Simulation summary

Crystal; Case; Theory; Remark; Cu 2p3/2 binding energy (referenced to the Fermi level, calibrated to one measured line) [eV]; Cu 2p3/2 chemical shift referenced to the substrate's own Cu 2p3/2 line [eV]
bare Cu(111); "surface Cu atom (bonded to 9 Cu, and to O of the adsorbate; 0.1 Å above the adsorbate-free surface's top heavy atom) beside intact adsorbed H2O2, coverage 1.14 per nm²"; PBEsol ΔSCF on r2SCAN+rVV10 geometries; at best metastable, as a reacted form is lower; 932.46; -0.35